GGA-PBEsol run on Au5CuSn6 (No. 148), neutral nitrogen interstitial, 24-atom simulation cell finished: density of states within about 0.4 eV of the Fermi energy = 0.366 states/eV per atom
rev-vdW-DF2 run on SnGe7Se5Te3 (No. 6) finished: unit cell dimension a = 8.836 Å, cell parameter along the b axis = 4.063 Å, c-axis lattice parameter = 12.29 Å, calculated density = 5.658 g/cm^3, mean distance to the closest neighbouring atom = 2.659 Å, angle β between the conventional lattice vectors a and c = 110.9 °
r²SCAN run on Ru2Rh3CoAl6 (No. 47), iron dopant on a rhodium site (8-fold site), Fe doping level: 16.7% finished: density of states within about 0.4 eV of the Fermi energy = 0.260 states/eV per atom, degree of spin polarisation around E_F = -17.23 %, M_tot per cell = 2.695 μ_B, largest atomic spin magnetic moment = 2.450 μ_B
SevenNet-0+D3(BJ) (machine-learned potential) run on γ-tellurium(IV) oxide(010) surface, 10.2 Å thick layer finished: surface energy per unit area = 0.53 J/m2
GGA-PBEsol run on Cs2InAlBr2Cl4 (No. 139) finished: harmonic mean of the directional hole effective masses = 0.798 mₑ, Γ-point frequency of the computational cell's topmost phonon branch = 331.1 cm-1
GGA-PBE run on TiVO4(100) surface (No. 119), 3.8 Å thick layer finished: total magnetic moment per atom = 0.13 μB per atom
PBE+D3(BJ) run on Mg3CdZn2O6 (No. 156) finished: harmonic mean of the directional hole effective masses = 1.123 mₑ
HSE06@PBE run on BiSbS3 (No. 8), nanosheet, 1-layer finished: calculated minimum vertical band gap = 1.990 eV